First-principles data

Within optB88-vdW, Ta2HfGe2 [P4/mbm, No. 127] (+2% uniaxial strain along [110]) is found to have a D(E) averaged from about 0.2 eV below to about 0.2 eV above EF of 0.290 states/eV per atom.
Ta3ZrC4 [Pm-3m, No. 221] was studied in PBEsol, where its D(E) averaged from about 0.2 eV below to about 0.2 eV above EF equals 0.285 states/eV per atom.
NiZrAs [Cmcm, No. 63] (+0.8% biaxial strain in the (001) plane) was studied in TASK, where its D(E) averaged from about 0.2 eV below to about 0.2 eV above EF equals 0.706 states/eV per atom.
Ni2Fe3 [P4/mmm, No. 123] was studied in HSE06, where its D(E) averaged from about 0.2 eV below to about 0.2 eV above EF equals 0.441 states/eV per atom, its spin polarization ratio near the Fermi energy equals -55.30 % and its largest on-site spin moment equals 3.120 Bohr magnetons. As measured, Fe0.6Ni0.4 (alloy, Fm-3m) has an ordered moment of 2.44 μB (polycrystal, for Fe, 298 K, disordered, neutron scattering).
Within PBEsol, Sn2Ni3Co [P-3m1, No. 164] (-2.4% biaxial strain in the (0001) plane) is found to have a D(E) averaged from about 0.2 eV below to about 0.2 eV above EF of 0.640 states/eV per atom, an energy difference ΔE with respect to the unstrained lattice of 20.79 meV/atom and a ⟨σ∥⟩ (tension positive) of -10.68 GPa.
Within SCAN, MoHfS2Te2 [P-6m2, No. 187] is found to have a D(E) averaged from about 0.2 eV below to about 0.2 eV above EF of 0.540 states/eV per atom.
Within PBEsol, Ga2CuNiZn4 [P4/mmm, No. 123] (remark: doubtful) is found to have a D(E) averaged from about 0.2 eV below to about 0.2 eV above EF of 0.303 states/eV per atom.
Within rev-vdW-DF2, SnPtS3Te [P3m1] (-0.8% uniaxial strain along [11-20]) is found to have a D(E) averaged from about 0.2 eV below to about 0.2 eV above EF of 0.403 states/eV per atom, an energy difference ΔE with respect to the unstrained lattice of 0.296 meV/atom and a σ (uniaxial, tension positive) of -0.594 GPa.
Within r2SCAN, Zr2Hf2C3O [R-3m, No. 166] (at 15 GPa) is found to have a D(E) averaged from about 0.2 eV below to about 0.2 eV above EF of 0.270 states/eV per atom, a polycrystalline shear modulus in the Voigt-Reuss-Hill approximation of 187.7 GPa, a Hill-averaged Young's modulus of 462.5 GPa, a C11 of 543.7 GPa, a C12 of 150.1 GPa and a C13 of 180.6 GPa.
Within revTPSS, TaSi3C4 [Amm2, No. 38] is found to have a D(E) averaged from about 0.2 eV below to about 0.2 eV above EF of 0.262 states/eV per atom.
BaSbAs2 [C2/m, No. 12] (at 1 GPa) was studied in PBEsol, where its D(E) averaged from about 0.2 eV below to about 0.2 eV above EF equals 0.150 states/eV per atom.
Within LDA, A15 Nb3Si (+2.4% biaxial strain in the (111) plane, other dimensions held) is found to have a D(E) averaged from about 0.2 eV below to about 0.2 eV above EF of 1.362 states/eV per atom, an energy difference ΔE with respect to the unstrained lattice of 24.15 meV/atom and a ⟨σ∥⟩ (tension positive) of 9.569 GPa.
Mg3VCo4 [R-3m] was studied in r2SCAN, where its D(E) averaged from about 0.2 eV below to about 0.2 eV above EF equals 0.565 states/eV per atom.
Hf4CrFe3 [P4/mmm] was studied in LDA, where its D(E) averaged from about 0.2 eV below to about 0.2 eV above EF equals 0.763 states/eV per atom, its spin polarization ratio near the Fermi energy equals -20.35 % and its largest on-site spin moment equals 1.066 Bohr magnetons.
SnIn2Cu4 [R-3m, No. 166] (at 12 GPa) was studied in TASK, where its D(E) averaged from about 0.2 eV below to about 0.2 eV above EF equals 0.298 states/eV per atom.
HfFe5 [F-43m] was studied in LDA, where its D(E) averaged from about 0.2 eV below to about 0.2 eV above EF equals 1.195 states/eV per atom, its spin polarization ratio near the Fermi energy equals -31.23 %, its polycrystalline shear modulus in the Voigt-Reuss-Hill approximation equals 92.73 GPa, its Hill-averaged Young's modulus equals 241.8 GPa, its C11 equals 306.1 GPa and its C12 equals 155.3 GPa.
Within optB88-vdW, CrFeCo4Al2 [R-3m] is found to have a D(E) averaged from about 0.2 eV below to about 0.2 eV above EF of 0.597 states/eV per atom, a spin polarization ratio near the Fermi energy of 96.20 % and a largest on-site spin moment of 2.662 Bohr magnetons.
InHf2P [P6_3/mmc, No. 194] (+1.5% biaxial strain in the (0001) plane) was studied in PBEsol, where its D(E) averaged from about 0.2 eV below to about 0.2 eV above EF equals 0.306 states/eV per atom, its energy difference ΔE with respect to the unstrained lattice equals 4.212 meV/atom and its ⟨σ∥⟩ (tension positive) equals 2.321 GPa.
Within r2SCAN, MoTi [P4/nmm, No. 129] is found to have a D(E) averaged from about 0.2 eV below to about 0.2 eV above EF of 1.322 states/eV per atom and a Fermi velocity averaged over the Fermi surface of 3.280 10⁵ m/s.
Ga2Co [P4/mmm, No. 123] was studied in r2SCAN+SOC, where its D(E) averaged from about 0.2 eV below to about 0.2 eV above EF equals 0.511 states/eV per atom.
CoPtO2 delafossite was studied in AM05, where its D(E) averaged from about 0.2 eV below to about 0.2 eV above EF equals 0.207 states/eV per atom and its Fermi velocity averaged over the Fermi surface equals 5.431 10⁵ m/s.
CoV5 [Cmmm, No. 65] (+0.75% biaxial strain in the (001) plane) was studied in PBEsol, where its D(E) averaged from about 0.2 eV below to about 0.2 eV above EF equals 0.936 states/eV per atom, its energy difference ΔE with respect to the unstrained lattice equals 0.995 meV/atom and its ⟨σ∥⟩ (tension positive) equals 1.890 GPa.
Cu3Ag5 [I4mm, No. 107] (-1% uniaxial strain along [100]) was studied in LDA, where its D(E) averaged from about 0.2 eV below to about 0.2 eV above EF equals 0.252 states/eV per atom.
Within r2SCAN, Ir3Cr2 [I4/mmm, No. 139] is found to have a D(E) averaged from about 0.2 eV below to about 0.2 eV above EF of 0.875 states/eV per atom.